First-principles data

Compound  Space group  System  Functional  Remark  Result
a 4-atom In cluster on monolayer 1T-HfS2  -  lowest heaped or upright form  r2SCAN+rVV10  -  shortest In-In bond length in the cluster 3.13 Å; distance to the nearest surface S atom 2.72 Å; net atomic charge summed over the cluster, Bader method 1.99 e; μ_spin(cluster), Hirshfeld 0.5 Bohr magnetons; cluster/support interaction energy with the isolated cluster kept at its adsorbed geometry (positive for attraction) 3.06 eV
gas-phase ligand exchange Ti(N(CH3)2)2Cl2 + AlCl3 → Ti(N(CH3)2)Cl3 + Al(N(CH3)2)Cl2  -  -  PW6B95-D3(BJ)//ωB97X-D3(BJ)  not checked against measurements  ΔH of reaction at 298 K 0.4 kJ/mol
GaF3(01-12) surface at a six-coordinate site  -  reaction Ga(HCOO)3* → Ga vacancy + Ga(HCOO)3(g) at a top Ga atom (originally bonded to 6 F), 2.01 nm² cell  RPBE//r2SCAN+rVV10  not checked against measurements; a state may be metastable  energy change on desorption of the etch product 1.45 eV
a-InGaZnO4 terminated by OH at an areal density of 6.9 nm⁻²  -  band of the Si-H stretch of SiH3 bonded to O (the 2nd highest in wavenumber of 3 such; one mode per cell) at the reacting site before the step O-SiH3* + H2O → O-SiH2(OH)* + H2 (earlier: SiH3(NiPr2) binds at O-H and loses NiPr2 as HNiPr2), 1.2 nm² cell  DFT (PBEsol)  such values missed their lab check in r2SCAN+rVV10; one small patch, and a learned potential made the glass  harmonic frequency 2115 cm⁻¹
transition state of the gas-phase abstraction Pt(CH3)3Cp + NH2 → Pt(CH2)(CH3)2Cp + NH3  -  doublet path  ωB97X-D3(BJ)  -  absolute frequency of the imaginary mode 1719 cm⁻¹; Hirshfeld charge of the first reactant fragment 0.09 e; spin density summed over the first reactant's atoms 0.46
vitreous SrTiO3  -  reaction Sr-O + NH3 → Sr-NH2 + H-O of one molecule with one Sr-O bond, at the bond with the lowest transition state found  rev-vdW-DF2 on r2SCAN+rVV10 geometries  barely checked against measurements; a learned potential made the glass; probably about 0.2 eV too low, to judge by coupled cluster on molecules; the search is unsure in glasses with a metal; the attacked bond doesn't fully break  energy barrier relative to the most stable pre-reaction complex at the bond 0.54 eV
Ni-site Zn in amorphous Ni50Ta50  -  mean over sites  r2SCAN meta-GGA  not checked against measurements; a learned potential made the glass; only 2 sites gave a value  substitution energy relative to bulk Zn and bulk Ni 0.50 eV
α-cristobalite SiO2(101) with 4.9 F per nm²  -  ligand transfer F* + PCl3 → Cl* + PFCl2, which hands Cl to a top Si atom (originally bonded to 3 O and 1 F), 1.63 nm² cell  RPBE//r2SCAN+rVV10  r2SCAN+rVV10 missed its lab check on barriers  intrinsic barrier from the adsorbed state 2.23 eV; energy of the TS referenced to the separated reactants 2.47 eV; reverse reaction barrier with the products still adsorbed 2.02 eV; highest overall barrier between any state and a later state, with the desorption step counted 2.47 eV
amorphous In-Ga-Zn-O (In:Ga:Zn = 2:1:1)  -  36 In atoms, defect-free, quenched sample 8  r2SCAN meta-GGA  not checked against measurements; a learned potential made the glass  standard deviation of per-atom In 1s binding-energy shifts in the initial-state approximation 0.29 eV; initial-state min(E_B) − ⟨E_B⟩ for In 1s -0.63 eV; largest upward shift of the In 1s core-level binding energy from its site-averaged value (initial-state model) 0.57 eV
bare monoclinic HfO2(-111)  -  C atom (bonded to O and Co) of intact adsorbed CoCp(CO)2, coverage 0.76 per nm²  HSE06 ΔSCF on r2SCAN+rVV10 geometries  its lab check passed, but had no case like this; less sure, as electrons probably drifted into a level that the hole pulls down  C 1s core-level binding energy (CLBE, from the surface's pre-adsorption vacuum level, aligned to one measured peak) 291.91 eV
reaction Ir(MeCp)(cod)* → Ir(cod)* + (MeCp)* on Ir(211)  -  cod: 1,5-cyclooctadiene  harmonic transition-state theory on rev-vdW-DF2  this method missed its lab check on barriers; an adsorbate's ring lies on the surface, and has nearly left its metal  log10(k_f/s⁻¹) at 200 °C 10.1; log10(k_f/s⁻¹) at 300 °C 10.6; log10(k_f/s⁻¹) at 400 °C 11.0
precursor complex in the gas-phase ligand metathesis of Sc(C2H5)Cl2 with Zn(C2H5)2 giving Sc(C2H5)2Cl and Zn(C2H5)Cl  -  singlet  PW6B95-D3(BJ)//ωB97X-D3(BJ)  not checked against measurements  H_rel (298 K, separated reactants as zero) -126.4 kJ/mol
amorphous In-Ga-Zn-O (In:Ga:Zn = 2:3:1)  -  O atom (bonded to 4 In; 2.95 Å from the defect) at interstitial H (charge -1; as H on metal; nearest metals In at 1.9 Å, In at 1.9 Å, In at 2.8 Å, Ga at 3.0 Å and Ga at 3.1 Å)  r2SCAN meta-GGA  such values missed their lab check; a learned potential made the glass; usually not the lowest form at this charge; includes a lasting rearrangement of the glass  electric quadrupole coupling constant C_Q of the O-17 nucleus 4.23 MHz; EFG asymmetry parameter η 0.09
surface reaction Co(CH2CHCH2)(CO)3(a) → Co(CO)3(a) + CH2CHCH2(a) on Si-terminated CoSi2(111) with H preadsorbed at 8.1 atoms nm⁻²  -  1.49 nm² cell  harmonic transition-state theory on rev-vdW-DF2  this method missed its lab check on clean surfaces' barriers; the layer has a lower arrangement that the search missed; a lower path may have been missed; may be too fast, as any rise to the separated fragments isn't counted  log10(k_f/s⁻¹) at 200 °C 8.5; log10(k_f/s⁻¹) at 300 °C 9.5; log10(k_f/s⁻¹) at 400 °C 10.2
monoclinic zirconia  P2_1/c, No. 14  Hf–Cl complex (Hf_Zr–Cl_O), charge 0, spin 1/2, on the O site with 3 Zr at a mean 2.09 Å, about C1 symmetry, nucleus: Zr with 7 O at 2.03 to 2.32 Å, 4.02 Å from the atom with the most spin  HSE06 hybrid DFT  hardly checked against measurements for such a metal; much of the isotropic part may be the PAW potential's error; the isotropic part is numerically unsure by about 3 MHz; the orbital term is left out, and may be large; the isotropic part lacks core polarization  isotropic hyperfine parameter a for zirconium-91 4.16 MHz
near-interface oxygen interstitial in SiO2/4H-SiC(11-20)  -  1.7 Å into the amorphous SiO2 from interface 1, bonded to 1 O + 1 Si at charge 0, bonded to 2 Si at charge -2  r2SCAN meta-GGA  one site in one model; its rebonding leaves an atom further out short of a bond; its depth differs with its charge; the same calculation in HSE06 missed its lab check  position of the -1/-2 charge transition level relative to the valence-band maximum of 4H-SiC 1.45 eV